Relaxed structures from a DFT study of these cases, among others:
- a bilayer of HfSSe (Se-Hf-S from the bottom) on HfSe2 in AbC AcB stacking; sites lettered from the bottom, anions in capitals, strained to a common lattice
- a bilayer of HfSSe (Se-Hf-S from the bottom) on HfSe2 in AbC BaC stacking; sites lettered from the bottom, anions in capitals, strained to a common lattice
- a bilayer of HfSSe (Se-Hf-S from the bottom) on HfSe2 midway between AbC AcB and AbC BaC stacking; sites lettered from the bottom, anions in capitals, strained to a common lattice
- a bilayer of HfSSe (Se-Hf-S from the bottom) on HfSe2 in AbC CbA stacking; sites lettered from the bottom, anions in capitals, strained to a common lattice
- a bilayer of HfSSe (Se-Hf-S from the bottom) on HfSe2 sliding from AbC AcB to AbC BaC stacking; sites lettered from the bottom, anions in capitals, strained to a common lattice
- a bilayer of HfSSe (Se-Hf-S from the bottom) on HfSe2 with its upper layer shifted 1/6 of the cell's long diagonal from AbC CbA stacking; sites lettered from the bottom, anions in capitals, strained to a common lattice
- a bilayer of HfSSe (Se-Hf-S from the bottom) on HfSe2 with its upper layer shifted 5/12 of the cell's long diagonal from AbC CbA stacking; sites lettered from the bottom, anions in capitals, strained to a common lattice
- a bilayer of HfSSe (Se-Hf-S from the bottom) on HfSe2 with its upper layer shifted 7/12 of the cell's long diagonal from AbC CbA stacking; sites lettered from the bottom, anions in capitals, strained to a common lattice

They can include metastable forms, forms that only their symmetry keeps from distorting, and reference structures, such as a clean host or a free molecule. Many lattices were held, and may come from another functional.

A free-standing sheet (2 Hf, 1 S and 3 Se atoms), relaxed in r2SCAN+rVV10:
6
Lattice="3.2185 -1.8582 0 3.2185 1.8582 0 0 0 24" pbc="T T F"
Se 0 0 7.073
Hf 2.146 0 8.646
Se 4.291 0 10.218
Se 4.291 0 13.959
Hf 2.146 0 15.554
S 0 0 16.927

A free-standing sheet (2 Hf, 1 S and 3 Se atoms), relaxed in r2SCAN+rVV10 with the layers' lateral shift held:
6
Lattice="3.2185 -1.8582 0 3.2185 1.8582 0 0 0 24" pbc="T T F"
Se 0.001 0 7.194
Hf 2.148 0 8.767
Se 4.288 0 10.339
Se 5.368 0 13.838
Hf 3.215 0 15.432
S 1.072 0 16.805

A free-standing sheet (2 Hf, 1 S and 3 Se atoms), relaxed in r2SCAN+rVV10:
6
Lattice="3.2185 -1.8582 0 3.2185 1.8582 0 0 0 24" pbc="T T F"
Se 0 0 7.344
Hf 2.146 0 8.917
Se 4.291 0 10.49
Se 0 0 13.687
Hf 4.291 0 15.283
S 2.146 0 16.655

A free-standing sheet (2 Hf, 1 S and 3 Se atoms), relaxed in r2SCAN+rVV10 with the layers' lateral shift held:
6
Lattice="3.2185 -1.8582 0 3.2185 1.8582 0 0 0 24" pbc="T T F"
Se 6.436 0 7.319
Hf 2.145 0 8.892
Se 4.293 0 10.464
Se 0.535 0 13.713
Hf 4.829 0 15.308
S 2.683 0 16.681

A free-standing sheet (2 Hf, 1 S and 3 Se atoms), relaxed in r2SCAN+rVV10 with the layers' lateral shift held:
6
Lattice="3.2185 -1.8582 0 3.2185 1.8582 0 0 0 24" pbc="T T F"
Se 0 0 7.296
Hf 2.146 0 8.869
Se 4.292 0 10.442
Se 1.073 0 13.735
Hf 5.364 0 15.33
S 3.218 0 16.703

A free-standing sheet (2 Hf, 1 S and 3 Se atoms), relaxed in r2SCAN+rVV10 with the layers' lateral shift held:
6
Lattice="3.2185 -1.8582 0 3.2185 1.8582 0 0 0 24" pbc="T T F"
Se 0.001 0 7.315
Hf 2.147 0 8.888
Se 4.29 0 10.461
Se 1.611 0 13.716
Hf 5.9 0 15.311
S 3.754 0 16.684

A free-standing sheet (2 Hf, 1 S and 3 Se atoms), relaxed in r2SCAN+rVV10:
6
Lattice="3.2185 -1.8582 0 3.2185 1.8582 0 0 0 24" pbc="T T F"
Se 0 0 7.341
Hf 2.146 0 8.913
Se 4.291 0 10.487
Se 2.146 0 13.69
Hf 0 0 15.286
S 4.291 0 16.659

A free-standing sheet (2 Hf, 1 S and 3 Se atoms), relaxed in r2SCAN+rVV10 with the layers' lateral shift held:
6
Lattice="3.2185 -1.8582 0 3.2185 1.8582 0 0 0 24" pbc="T T F"
Se 6.436 0 7.194
Hf 2.143 0 8.767
Se 4.295 0 10.339
Se 3.215 0 13.838
Hf 1.076 0 15.433
S 5.365 0 16.806

A free-standing sheet (2 Hf, 1 S and 3 Se atoms), relaxed in rev-vdW-DF2:
6
Lattice="3.2071 -1.8516 0 3.2071 1.8516 0 0 0 24" pbc="T T F"
Se 0 0 7.085
Hf 2.138 0 8.681
Se 4.276 0 10.276
Se 4.276 0 13.908
Hf 2.138 0 15.528
S 0 0 16.915

A free-standing sheet (2 Hf, 1 S and 3 Se atoms), relaxed in rev-vdW-DF2 with the layers' lateral shift held:
6
Lattice="3.2071 -1.8516 0 3.2071 1.8516 0 0 0 24" pbc="T T F"
Se 0.001 0 7.197
Hf 2.141 0 8.794
Se 4.272 0 10.389
Se 5.35 0 13.795
Hf 3.203 0 15.416
S 1.068 0 16.802

A free-standing sheet (2 Hf, 1 S and 3 Se atoms), relaxed in rev-vdW-DF2:
6
Lattice="3.2071 -1.8516 0 3.2071 1.8516 0 0 0 24" pbc="T T F"
Se 0 0 7.345
Hf 2.138 0 8.942
Se 4.276 0 10.538
Se 0 0 13.645
Hf 4.276 0 15.269
S 2.138 0 16.654

A free-standing sheet (2 Hf, 1 S and 3 Se atoms), relaxed in rev-vdW-DF2 with the layers' lateral shift held:
6
Lattice="3.2071 -1.8516 0 3.2071 1.8516 0 0 0 24" pbc="T T F"
Se 6.414 0 7.321
Hf 2.138 0 8.917
Se 4.278 0 10.513
Se 0.533 0 13.67
Hf 4.812 0 15.293
S 2.673 0 16.679

A free-standing sheet (2 Hf, 1 S and 3 Se atoms), relaxed in rev-vdW-DF2 with the layers' lateral shift held:
6
Lattice="3.2071 -1.8516 0 3.2071 1.8516 0 0 0 24" pbc="T T F"
Se 0 0 7.299
Hf 2.138 0 8.895
Se 4.276 0 10.492
Se 1.069 0 13.692
Hf 5.346 0 15.314
S 3.207 0 16.701

A free-standing sheet (2 Hf, 1 S and 3 Se atoms), relaxed in rev-vdW-DF2 with the layers' lateral shift held:
6
Lattice="3.2071 -1.8516 0 3.2071 1.8516 0 0 0 24" pbc="T T F"
Se 0.001 0 7.317
Hf 2.139 0 8.912
Se 4.275 0 10.509
Se 1.605 0 13.674
Hf 5.879 0 15.297
S 3.741 0 16.683

A free-standing sheet (2 Hf, 1 S and 3 Se atoms), relaxed in rev-vdW-DF2:
6
Lattice="3.2071 -1.8516 0 3.2071 1.8516 0 0 0 24" pbc="T T F"
Se 0 0 7.341
Hf 2.138 0 8.936
Se 4.276 0 10.534
Se 2.138 0 13.651
Hf 0 0 15.273
S 4.276 0 16.66

A free-standing sheet (2 Hf, 1 S and 3 Se atoms), relaxed in rev-vdW-DF2 with the layers' lateral shift held:
6
Lattice="3.2071 -1.8516 0 3.2071 1.8516 0 0 0 24" pbc="T T F"
Se 6.413 0 7.196
Hf 2.135 0 8.792
Se 4.28 0 10.388
Se 3.203 0 13.796
Hf 1.073 0 15.417
S 5.346 0 16.804

A free-standing sheet (2 Hf, 1 S and 3 Se atoms), relaxed in optB86b-vdW:
6
Lattice="3.2025 -1.8489 0 3.2025 1.8489 0 0 0 24" pbc="T T F"
Se 0 0 7.079
Hf 2.135 0 8.678
Se 4.27 0 10.274
Se 4.27 0 13.909
Hf 2.135 0 15.531
S 0 0 16.921

A free-standing sheet (2 Hf, 1 S and 3 Se atoms), relaxed in optB86b-vdW with the layers' lateral shift held:
6
Lattice="3.2025 -1.8489 0 3.2025 1.8489 0 0 0 24" pbc="T T F"
Se 0.001 0 7.191
Hf 2.138 0 8.79
Se 4.266 0 10.387
Se 5.342 0 13.796
Hf 3.199 0 15.419
S 1.067 0 16.808

A free-standing sheet (2 Hf, 1 S and 3 Se atoms), relaxed in optB86b-vdW:
6
Lattice="3.2025 -1.8489 0 3.2025 1.8489 0 0 0 24" pbc="T T F"
Se 0 0 7.338
Hf 2.135 0 8.937
Se 4.27 0 10.535
Se 0 0 13.648
Hf 4.27 0 15.273
S 2.135 0 16.661

A free-standing sheet (2 Hf, 1 S and 3 Se atoms), relaxed in optB86b-vdW with the layers' lateral shift held:
6
Lattice="3.2025 -1.8489 0 3.2025 1.8489 0 0 0 24" pbc="T T F"
Se 6.404 0 7.313
Hf 2.134 0 8.911
Se 4.271 0 10.51
Se 0.532 0 13.673
Hf 4.805 0 15.298
S 2.669 0 16.686

A free-standing sheet (2 Hf, 1 S and 3 Se atoms), relaxed in optB86b-vdW with the layers' lateral shift held:
6
Lattice="3.2025 -1.8489 0 3.2025 1.8489 0 0 0 24" pbc="T T F"
Se 0 0 7.292
Hf 2.135 0 8.89
Se 4.27 0 10.489
Se 1.067 0 13.695
Hf 5.338 0 15.319
S 3.202 0 16.708

A free-standing sheet (2 Hf, 1 S and 3 Se atoms), relaxed in optB86b-vdW with the layers' lateral shift held:
6
Lattice="3.2025 -1.8489 0 3.2025 1.8489 0 0 0 24" pbc="T T F"
Se 0.001 0 7.309
Hf 2.136 0 8.907
Se 4.269 0 10.506
Se 1.602 0 13.677
Hf 5.871 0 15.301
S 3.736 0 16.691

A free-standing sheet (2 Hf, 1 S and 3 Se atoms), relaxed in optB86b-vdW:
6
Lattice="3.2025 -1.8489 0 3.2025 1.8489 0 0 0 24" pbc="T T F"
Se 0 0 7.333
Hf 2.135 0 8.931
Se 4.27 0 10.53
Se 2.135 0 13.653
Hf 0 0 15.277
S 4.27 0 16.667

A free-standing sheet (2 Hf, 1 S and 3 Se atoms), relaxed in optB86b-vdW with the layers' lateral shift held:
6
Lattice="3.2025 -1.8489 0 3.2025 1.8489 0 0 0 24" pbc="T T F"
Se 6.404 0 7.19
Hf 2.132 0 8.788
Se 4.274 0 10.386
Se 3.198 0 13.798
Hf 1.071 0 15.42
S 5.338 0 16.81

A free-standing sheet (2 Hf, 1 S and 3 Se atoms), relaxed in LDA:
6
Lattice="3.157 -1.8227 0 3.157 1.8227 0 0 0 24" pbc="T T F"
Se 0 0 7.171
Hf 2.105 0 8.751
Se 4.209 0 10.33
Se 4.209 0 13.847
Hf 2.105 0 15.454
S 0 0 16.829

A free-standing sheet (2 Hf, 1 S and 3 Se atoms), relaxed in LDA with the layers' lateral shift held:
6
Lattice="3.157 -1.8227 0 3.157 1.8227 0 0 0 24" pbc="T T F"
Se 0 0 7.285
Hf 2.107 0 8.866
Se 4.207 0 10.446
Se 5.265 0 13.732
Hf 3.154 0 15.34
S 1.052 0 16.714

A free-standing sheet (2 Hf, 1 S and 3 Se atoms), relaxed in LDA:
6
Lattice="3.157 -1.8227 0 3.157 1.8227 0 0 0 24" pbc="T T F"
Se 0 0 7.443
Hf 2.105 0 9.023
Se 4.209 0 10.605
Se 0 0 13.572
Hf 4.209 0 15.183
S 2.105 0 16.556

A free-standing sheet (2 Hf, 1 S and 3 Se atoms), relaxed in LDA with the layers' lateral shift held:
6
Lattice="3.157 -1.8227 0 3.157 1.8227 0 0 0 24" pbc="T T F"
Se -0.001 0 7.417
Hf 2.104 0 8.997
Se 4.21 0 10.58
Se 0.525 0 13.598
Hf 4.737 0 15.208
S 2.631 0 16.582

A free-standing sheet (2 Hf, 1 S and 3 Se atoms), relaxed in LDA with the layers' lateral shift held:
6
Lattice="3.157 -1.8227 0 3.157 1.8227 0 0 0 24" pbc="T T F"
Se 0 0 7.394
Hf 2.105 0 8.974
Se 4.209 0 10.556
Se 1.052 0 13.621
Hf 5.262 0 15.231
S 3.157 0 16.605

A free-standing sheet (2 Hf, 1 S and 3 Se atoms), relaxed in LDA with the layers' lateral shift held:
6
Lattice="3.157 -1.8227 0 3.157 1.8227 0 0 0 24" pbc="T T F"
Se 0 0 7.411
Hf 2.105 0 8.99
Se 4.208 0 10.573
Se 1.579 0 13.605
Hf 5.787 0 15.214
S 3.683 0 16.589

A free-standing sheet (2 Hf, 1 S and 3 Se atoms), relaxed in LDA:
6
Lattice="3.157 -1.8227 0 3.157 1.8227 0 0 0 24" pbc="T T F"
Se 0 0 7.436
Hf 2.105 0 9.015
Se 4.209 0 10.599
Se 2.105 0 13.58
Hf 0 0 15.189
S 4.209 0 16.564

A free-standing sheet (2 Hf, 1 S and 3 Se atoms), relaxed in LDA with the layers' lateral shift held:
6
Lattice="3.157 -1.8227 0 3.157 1.8227 0 0 0 24" pbc="T T F"
Se 0 0 7.283
Hf 2.102 0 8.863
Se 4.212 0 10.444
Se 3.154 0 13.734
Hf 1.055 0 15.341
S 5.261 0 16.717

A free-standing sheet (2 Hf, 1 S and 3 Se atoms), relaxed in r2SCAN+rVV10 with the layers' lateral shift held:
6
Lattice="3.2185 -1.8582 0 3.2185 1.8582 0 0 0 24" pbc="T T F"
Se 3.218 1.856 7.258
Hf 2.146 -0.001 8.831
Se 4.291 0.004 10.403
Se 1.073 0.461 13.774
Hf 5.364 0.466 15.369
S 3.219 0.466 16.742
